Computed values

Calculations on V3SbF12 (space group Im-3m) with PBE+U yield a magnetic moment of 0.4 μB/atom.

Calculations on HZO (HfZrO<sub>4</sub>) (space group P2<sub>1</sub>) with DFT (PBE) yield a V/N of 12 Å³/atom.

With MACE-MPA-0 (machine-learned potential), we obtain for aluminum antimonide (AlSb) (uniaxially strained by +1% along [111], zero transverse strain) a strain-induced change in total energy of 0.887 meV/atom and a longitudinal stress in uniaxial tension (+) or compression (−) of 0.944 GPa.

Calculations on vacancy-ordered double perovskite Cs2SnBr6 (space group Fm-3m) with DFT (PBE) yield a theoretical energy gap of 1.5 eV.

With DFT (PBEsol), we obtain for PtNi3Ti2Si2 (space group Pm) (remark: doubtful: it includes the strain energy of another functional's geometry) a ΔE<sub>f</sub> of -0.7 eV per atom.

Calculations on PbSiGe2 (space group P3m1) with DFT (PBEsol) yield a density of 6.096 g/cm^3, a mean nearest-neighbour distance of 2.502 Å, an a-axis lattice constant of 4.146 Å, a cell parameter along the c axis of 13.93 Å and a mean Pb-site bond distance (CN = 4) of 2.655 Å.

Calculations on GaN5O14 (space group I-4) (at 1.5 GPa) with HSE06@PBE yield a theoretical E<sub>g</sub> (direct) of 4.137 eV.

With r2SCAN+D3(BJ), we obtain for rock-salt silver chloride (space group Fm-3m) (biaxially strained by -1% in the (001) plane) a theoretical E<sub>g</sub> (direct) of 3.661 eV. Experiment gives unstrained AgCl (Fm-3m) a smallest direct gap of 5.15 eV.

Calculations on Re<sub>2</sub>S<sub>3</sub>Se (space group P3m1) (pressurized to 1.5 GPa) with r2SCAN+rVV10 yield an electronic DOS in a window of about ±0.2 eV centered on the Fermi energy of 0.870 states/eV per atom.

Calculations on YLaAl2O6 (space group P-3m1) with DFT (LDA) yield a V/N of 12 Å³/atom.

With DFT (r2SCAN), we obtain for α-cobalt (space group P6<sub>3</sub>/mmc) (biaxially strained by +1.2% in the (0001) plane) a magnetic moment of 1.7 μB/atom. Measurements on unstrained Co (P63/mmc) find a saturation moment per atom of 1.751 μB.

Calculations on a freestanding sheet of antimony telluride (Sb<sub>2</sub>Te<sub>3</sub>) with PBEsol+D3 yield an electron affinity (EA) of 4.3 eV.

With PET-OMat-S (machine-learned potential), we obtain for Ge<sub>2</sub>Bi<sub>2</sub>Te<sub>5</sub> (space group Cm) (biaxially strained by +0.8% in the (001) plane) a V/N of 35 Å³/atom.

Calculations on BiSb5Te6 (space group P3m1) with optB88-vdW (remark: doubtful: it includes the strain energy of another functional's geometry) yield a ΔE<sub>f</sub> of -0.1 eV per atom.

Calculations on a freestanding sheet of SnSb<sub>2</sub>Te<sub>4</sub> with HSE06@PBE yield an electron affinity (EA) of 4.0 eV.

Calculations on RbBa4Sb3O (space group I4/mcm) (+2% biaxial strain in the (001) plane, other dimensions held) with DFT (PBE) yield a strain-induced change in total energy of 4.741 meV/atom and an avg. in-plane stress (+ = tension) of 1.011 GPa.

With PBE+D3(BJ), we obtain for GeCrTe<sub>3</sub> (space group R-3) (biaxially strained by +1% in the (0001) plane) an ε<sub>zz</sub> (z normal to the (0001) plane) of -1.498 %.

Calculations on MgPb (space group P4/mmm) (+3.6% biaxial strain in the (001) plane) with DFT (LDA) (remark: doubtful) yield a frequency of the lowest Γ-point optical mode (negative values denote imaginary frequencies) of 157.1 cm⁻¹.

With PET-OMat-S (machine-learned potential), we obtain for La2TiVO6 (space group Fm-3m) a B<sub>0</sub> of 177 GPa.

With DFT (r2SCAN), we obtain for NbW<sub>3</sub>CrN<sub>5</sub> (space group P3m1) (remark: doubtful) a max. atomic spin moment m<sub>s</sub> of 1.752 Bohr magnetons.

With DFT (PBE), we obtain for HfZrTi<sub>2</sub>O<sub>8</sub> (space group P2) a ΔE<sub>f</sub> of -3.2 eV per atom.

With PET-OMat-S (machine-learned potential), we obtain for Mg<sub>3</sub>Zn<sub>5</sub>Se<sub>2</sub>Te<sub>6</sub> (space group R3m) a shear modulus (VRH average) of 17.28 GPa, a polycrystalline Young's modulus (Hill) of 45.35 GPa, an isotropic Poisson ratio (VRH) of 0.312, a longitudinal wave velocity of the polycrystalline aggregate of 3.697 km s⁻¹, a transverse elastic wave velocity in the polycrystal of 1.933 km s⁻¹ and a θ<sub>D</sub> from the mean sound velocity of 207.9 K.

With DFT (LDA), we obtain for InScO3 (space group P3m1) an effective mass of electrons of 0.35 m_0.

With DFT (r2SCAN), we obtain for PtSn<sub>4</sub> (space group Ccce) ((001)-plane biaxial strain: +1.5%, cell clamped out of plane) a mean nearest-neighbour distance of 2.823 Å, a smallest first-neighbour distance of platinum of 2.823 Å and a maximum first-shell bond length around platinum of 2.834 Å.